Compound	Symmetry	Case	Functional	Remark	Result
beta-Si3N4	P6_3/m	substitutional silver on the silicon site (Ag_Si), total magnetic moment 1 μB for q = -2 and 0 μB for q = -3	r2SCAN + one-dimensional multiphonon theory with HSE06 coupling	from an extrapolated curve; other routes probably dominate; such values missed their lab check badly, and real capture can be far faster	hole-capture cross section of the -3 charge state at 300 K, direct multiphonon process 9.7e-23 cm²
4H-SiC	P63mc	Sc on Si's site, on the quasi-cubic site of Si, net spin 1 μB at charge 0 and 0 μB at charge -1	HSE06 + one-dimensional multiphonon theory	from an extrapolated curve; near or past the s-wave limit, so it only shows fast capture; such values missed their lab check badly, and real capture can be far faster	hole-capture cross section of the -1 charge state at 300 K, direct multiphonon process 1.6e-13 cm²; hole-capture cross section of the -1 charge state at 150 K, direct multiphonon process 3e-13 cm²; hole-capture cross section of the -1 charge state at 450 K, direct multiphonon process 1.1e-13 cm²; direct multiphonon hole capture coefficient at 300 K for the defect in charge state -1 1.4e-06 cm³/s; activation energy of the hole capture cross section near 300 K for charge state -1 -0.02 eV
monoclinic ZrO2	P21/c	Mo on Zr's site, net spin 1 μB at charge +1 and 2 μB at charge 0	HSE06 + one-dimensional multiphonon theory	other routes probably dominate; such values missed their lab check badly, and real capture can be far faster	direct multiphonon electron capture cross-section at 300 K, charge state +1 9.9e-20 cm²; direct multiphonon electron capture cross-section at 150 K, charge state +1 4.7e-20 cm²; direct multiphonon electron capture cross-section at 450 K, charge state +1 3.6e-19 cm²; direct multiphonon rate coefficient for electron capture at T = 300 K into the defect with initial charge q = +1 6.6e-13 cm³/s; Ea of the electron capture cross section around 300 K, defect initially in charge state +1 0.06 eV
monoclinic Ga2O3	-	substitutional arsenic on the oxygen site (As_O), O site with Ga coordination number 3 and average bond distance 1.91 Å, supercell moment 0 μB for charge +3, 1 μB for charge +2, metastable atomic arrangement for charge +3	r2SCAN + one-dimensional multiphonon theory with HSE06 coupling	it has rearranged away from the named sites; one charge is never the lowest (negative U); from an extrapolated curve; near or past the s-wave limit, so it only shows fast capture; such values missed their lab check badly, and real capture can be far faster	direct multiphonon electron capture cross-section at 300 K, charge state +3 1.1e-13 cm²